DFT results

* Sc<sub>4</sub>GeS<sub>2</sub> (Cmcm): r2SCAN intermediate-to-maximum principal plasma frequency ratio 0.92, α<sub>sol</sub> (flat surface) 52 %, visible light transmission (VLT) at 10 nm film thickness 37 %, localised surface plasmon Q factor (−ε<sub>1</sub>/ε<sub>2</sub>) for 633 nm light 0.00, optical reflectivity at a wavelength of 633 nm 39 %, ΔR between polarizations at 633 nm 7 points
* Rb3Cd4 (Cmcm): r2SCAN intermediate-to-maximum principal plasma frequency ratio 0.87, α<sub>sol</sub> (flat surface) 41 %, visible light transmission (VLT) at 10 nm film thickness 49 %, localised surface plasmon Q factor (−ε<sub>1</sub>/ε<sub>2</sub>) for 633 nm light 0.47, optical reflectivity at a wavelength of 633 nm 52 %, ΔR between polarizations at 633 nm 26 points
* Y2TeS (R3m): r²SCAN+rVV10 (remark: only rough, in a semimetal) intermediate-to-maximum principal plasma frequency ratio 1
* Pd<sub>3</sub>C (R-3c): r2SCAN intermediate-to-maximum principal plasma frequency ratio 0.81, α<sub>sol</sub> (flat surface) 44 %, visible light transmission (VLT) at 10 nm film thickness 30 %, localised surface plasmon Q factor (−ε<sub>1</sub>/ε<sub>2</sub>) for 633 nm light 0.03, optical reflectivity at a wavelength of 633 nm 50 %, ΔR between polarizations at 633 nm 6 points
* Co2 Ho1 Si2 (I4/mmm): r²SCAN+rVV10 intermediate-to-maximum principal plasma frequency ratio 0.68, α<sub>sol</sub> (flat surface) 45 %, visible light transmission (VLT) at 10 nm film thickness 38 %, localised surface plasmon Q factor (−ε<sub>1</sub>/ε<sub>2</sub>) for 633 nm light 0.20, optical reflectivity at a wavelength of 633 nm 50 %, ΔR between polarizations at 633 nm 26 points
* NbBi<sub>6</sub>O<sub>12</sub> (R-3): r2SCAN intermediate-to-maximum principal plasma frequency ratio 1, α<sub>sol</sub> (flat surface) 81 %, visible light transmission (VLT) at 10 nm film thickness 88 %, localised surface plasmon Q factor (−ε<sub>1</sub>/ε<sub>2</sub>) for 633 nm light 0.00, optical reflectivity at a wavelength of 633 nm 16 %, ΔR between polarizations at 633 nm 1 points
* CuSn2Sb3 (Cc): r²SCAN+rVV10 (remark: only rough, in a semimetal) intermediate-to-maximum principal plasma frequency ratio 0.79
* Cr2VO6 (P42/mnm): r2SCAN (remark: only rough, in a semimetal) intermediate-to-maximum principal plasma frequency ratio 1
* TiTe5 (Cmcm): r²SCAN+D4 (remark: only rough, in a semimetal) intermediate-to-maximum principal plasma frequency ratio 0.91
* InSb<sub>2</sub>S<sub>3</sub> (P-3m1): r²SCAN+rVV10 (remark: only rough, in a semimetal) intermediate-to-maximum principal plasma frequency ratio 1
* As2 Fe1 V1 (Pmc2₁): r2SCAN intermediate-to-maximum principal plasma frequency ratio 0.88, α<sub>sol</sub> (flat surface) 48 %, visible light transmission (VLT) at 10 nm film thickness 23 %, localised surface plasmon Q factor (−ε<sub>1</sub>/ε<sub>2</sub>) for 633 nm light 0.00, optical reflectivity at a wavelength of 633 nm 50 %, ΔR between polarizations at 633 nm 1 points
* CrB-type vanadium monoboride: r2SCAN intermediate-to-maximum principal plasma frequency ratio 0.99, α<sub>sol</sub> (flat surface) 43 %, visible light transmission (VLT) at 10 nm film thickness 25.9 %, localised surface plasmon Q factor (−ε<sub>1</sub>/ε<sub>2</sub>) for 555 nm light 0.00, optical reflectivity at a wavelength of 555 nm 48 %, ΔR between polarizations at 555 nm 14 points
* MoRuBe (Pnma): r²SCAN+rVV10 intermediate-to-maximum principal plasma frequency ratio 0.81, α<sub>sol</sub> (flat surface) 38 %, visible light transmission (VLT) at 10 nm film thickness 8 %, localised surface plasmon Q factor (−ε<sub>1</sub>/ε<sub>2</sub>) for 633 nm light 0.00, optical reflectivity at a wavelength of 633 nm 63 %, ΔR between polarizations at 633 nm 4 points
* AlMoHf (Cmcm): r2SCAN intermediate-to-maximum principal plasma frequency ratio 0.95, α<sub>sol</sub> (flat surface) 39 %, visible light transmission (VLT) at 200 nm film thickness 0.00 %, localised surface plasmon Q factor (−ε<sub>1</sub>/ε<sub>2</sub>) for 555 nm light 0.16, optical reflectivity at a wavelength of 555 nm 57 %, ΔR between polarizations at 555 nm 12 points
* Sn<sub>2</sub>CdAs<sub>2</sub> (R-3m): r²SCAN+rVV10 intermediate-to-maximum principal plasma frequency ratio 1, α<sub>sol</sub> (flat surface) 40 %, visible light transmission (VLT) at 10 nm film thickness 11 %, localised surface plasmon Q factor (−ε<sub>1</sub>/ε<sub>2</sub>) for 532 nm light 0.00, optical reflectivity at a wavelength of 532 nm 61 %, ΔR between polarizations at 532 nm 1 points
* dizirconium silicide (I4/mcm): r2SCAN intermediate-to-maximum principal plasma frequency ratio 0.60, α<sub>sol</sub> (flat surface) 44 %, visible light transmission (VLT) at 10 nm film thickness 25 %, localised surface plasmon Q factor (−ε<sub>1</sub>/ε<sub>2</sub>) for 633 nm light 0.00, optical reflectivity at a wavelength of 633 nm 54 %, ΔR between polarizations at 633 nm 6 points
* MnSmSi (P4/nmm): r2SCAN (remark: only rough, in a semimetal) intermediate-to-maximum principal plasma frequency ratio 0.87
* K2NiF4-type CrSr<sub>2</sub>O<sub>4</sub>: r2SCAN intermediate-to-maximum principal plasma frequency ratio 0.05, α<sub>sol</sub> (flat surface) 79 %, visible light transmission (VLT) at 10 nm film thickness 75 %, localised surface plasmon Q factor (−ε<sub>1</sub>/ε<sub>2</sub>) for 633 nm light 0.00, optical reflectivity at a wavelength of 633 nm 19 %, mean interband contribution to Im ε between 800 and 2500 nm 0.7
* Ni<sub>2</sub>Sc<sub>7</sub>Te<sub>2</sub> (Imm2): r2SCAN intermediate-to-maximum principal plasma frequency ratio 0.26, α<sub>sol</sub> (flat surface) 52 %, visible light transmission (VLT) at 10 nm film thickness 36 %, localised surface plasmon Q factor (−ε<sub>1</sub>/ε<sub>2</sub>) for 633 nm light 0.00, optical reflectivity at a wavelength of 633 nm 42 %, ΔR between polarizations at 633 nm 6 points
* Dy1 Fe4 Si2 (Pnnm): r2SCAN intermediate-to-maximum principal plasma frequency ratio 0.93, α<sub>sol</sub> (flat surface) 42 %, visible light transmission (VLT) at 200 nm film thickness 0.00 %, localised surface plasmon Q factor (−ε<sub>1</sub>/ε<sub>2</sub>) for 555 nm light 0.03, optical reflectivity at a wavelength of 555 nm 50 %, ΔR between polarizations at 555 nm 1 points
* AlCu<sub>6</sub>Ge (Pmm2): r2SCAN intermediate-to-maximum principal plasma frequency ratio 0.84, α<sub>sol</sub> (flat surface) 26 %, visible light transmission (VLT) at 10 nm film thickness 38 %, localised surface plasmon Q factor (−ε<sub>1</sub>/ε<sub>2</sub>) for 633 nm light 1.07, optical reflectivity at a wavelength of 633 nm 66 %, ΔR between polarizations at 633 nm 13 points
* BiIn<sub>2</sub>As (I-42d): r²SCAN+rVV10 (remark: only rough, in a semimetal) intermediate-to-maximum principal plasma frequency ratio 0.87
* Zr<sub>8</sub>C<sub>3</sub>N<sub>2</sub> (R-3m): r2SCAN intermediate-to-maximum principal plasma frequency ratio 1, α<sub>sol</sub> (flat surface) 47 %, visible light transmission (VLT) at 10 nm film thickness 33 %, localised surface plasmon Q factor (−ε<sub>1</sub>/ε<sub>2</sub>) for 633 nm light 0.16, optical reflectivity at a wavelength of 633 nm 54 %, ΔR between polarizations at 633 nm 4 points
* FeSiB (C2/m): r2SCAN intermediate-to-maximum principal plasma frequency ratio 0.48, α<sub>sol</sub> (flat surface) 52 %, visible light transmission (VLT) at 200 nm film thickness 0.00 %, localised surface plasmon Q factor (−ε<sub>1</sub>/ε<sub>2</sub>) for 555 nm light 0.00, optical reflectivity at a wavelength of 555 nm 50 %, ΔR between polarizations at 555 nm 10 points